First-principles data

Within PBEsol ΔSCF on r2SCAN+rVV10 geometries, a surface Ga atom (bonded to 3 O, and to N of the adsorbate; 1.2 Å below the adsorbate-free surface's top heavy atom) beside the adsorbed product of the step O-Ti(NMe2)3* + H2O → O-Ti(NMe2)2(OH)* + HNMe2 (earlier: Ti(NMe2)4 binds at O-H and loses NMe2 as HNMe2) on OH-terminated amorphous InGaZnO<sub>4</sub> (6.9 OH nm⁻²) (coverage 0.86 per nm²) (remark: its lab check passed, but had no case like this; one small patch, and a learned potential made the glass; the surface is metastable, as it has a lower form; its calibration, in a metal, may not carry over; the product may have lower forms) is found to have a Ga 2p3/2 core-level binding energy (CLBE, from the surface's pre-adsorption vacuum level, aligned to one measured peak) of 1121.75 eV.
A surface Ga atom (bonded to 3 As, and to N of the adsorbate; 0.4 Å below the adsorbate-free surface's top heavy atom) beside intact adsorbed NH3 on clean GaAs(110) (coverage 0.74 per nm²) was studied in PBEsol ΔSCF on r2SCAN+rVV10 geometries (remark: its lab check passed, but had no case like this; its calibration, in a metal, may not carry over), where its Ga 2p3/2 core-level binding energy (CLBE, from the surface's pre-adsorption vacuum level, aligned to one measured peak) equals 1121.74 eV.
A surface Ga atom (bonded to 3 N, and to O of the adsorbate; level with the adsorbate-free surface's top heavy atom) beside intact adsorbed iPrOH on clean GaN(10-10) (coverage 1.01 per nm²) was studied in PBEsol ΔSCF on r2SCAN+rVV10 geometries (remark: its lab check passed, but had no case like this; its calibration, in a metal, may not carry over; at best metastable, as a reacted form is lower), where its Ga 2p3/2 core-level binding energy (CLBE, from the surface's pre-adsorption vacuum level, aligned to one measured peak) equals 1121.79 eV.
A surface Ga atom (bonded to 3 O, and to Cl of the adsorbate; 0.2 Å below the adsorbate-free surface's top heavy atom; one of 2 alike) beside reacted AlCl3 (split into AlCl2 (on Ga and O) and Cl (on Ga)) on beta-Ga<sub>2</sub>O<sub>3</sub> (010) (clean surface) (coverage 0.73 per nm²) was studied in r2SCAN ΔSCF on r2SCAN+rVV10 geometries (remark: its lab check passed, but had no case like this; the surface is metastable, as it has a lower form; its calibration, in a metal, may not carry over; other products may be lower), where its Ga 2p3/2 core-level binding energy (CLBE, from the surface's pre-adsorption vacuum level, aligned to one measured peak) equals 1123.25 eV.